compound; symmetry; system; functional; remark; result; measured
triclinic HgGaCl₄; P1̄; at 2 GPa; HSE06+D3; -; "longest Ga–neighbour distance in the first coordination sphere 2.241 Å; relative volume variation -14.37 %"; -
monoclinic FeTa₂TeS₅; Cm; -; MGGAC; -; "electronic density of states near the Fermi level (within about 0.2 eV) 0.144 states/eV per atom; near-EF spin polarization -24.25 %; maximum local spin moment 2.460 μ_B"; -
trigonal Ga₄Al₄N₅As₃; P3m1; -; r²SCAN; -; atomic volume 14.9 A^3/atom; -
tetragonal KZnBi; P4/nmm; -; GGA-PBEsol; -; E_form -0.25 eV per atom; -
HfTi3MoC5; R3m; -; HSE; -; electronic density of states near the Fermi level (within about 0.2 eV) 0.158 states/eV per atom; -
MgZrPd2; Cmmm; -; r²SCAN; -; electronic density of states near the Fermi level (within about 0.2 eV) 0.618 states/eV per atom; -
cubic TiCoCuNi; F4̄3m; -; r²SCAN; doubtful: a missing or small moment may come from starting with too little spin, or none; atomic volume 11.8 A^3/atom; -
cubic Cu₉In₄; P4̄3m; at 7.5 GPa; r²SCAN; -; electronic density of states near the Fermi level (within about 0.4 eV) 0.173 states/eV per atom; -
rhombohedral PbZn₅S₄Te₂; R3; -; r2SCAN0; -; calculated band-gap energy 3.90 eV; -
orthorhombic BeZn₂SeTe₂; Imm2; -; revPBE0; -; calculated direct band gap 3.221 eV; -
ZnO; P63mc; -; LC-ωPBE; -; calculated direct band gap 7.628 eV; ZnO (wurtzite, P63mc): band gap 3.2 eV
Cu2Te; P21/c; -; r2SCAN+D3(BJ); doubtful: the gap is so narrow that the bands may be crossed or inverted; calculated band-gap energy 0.12 eV; Cu2Te (phase not stated): optical gap 1.08 eV
trigonal V₆TeSe; P3; at 3 GPa; GGA-PBEsol; -; atomic volume 13.3 A^3/atom; -
orthorhombic SNF₃; Pnma; -; LDA; -; calculated direct band gap 3.685 eV; -
Fe3Co3Pd4; P3m1; -; HSE; -; net spin moment 1.72 μ_B/atom; -
cubic CaLaAuCd; F4̄3m; -; GGA-PBEsol; -; E_form -0.55 eV per atom; -